WMoO2S2 in P-6m2, at 4 GPa; DFT-PBE; density of states within about 0.2 eV of the Fermi level: 0.112 states/eV per atom
CoFeMn in I4mm; BLYP (remark: doubtful); density of states within about 0.2 eV of the Fermi level: 1.617 states/eV per atom; mean Fermi velocity: 2.390 10⁵ m/s; spin polarisation near the Fermi level: -29.59 %; largest spin moment on one atom: 2.001 μB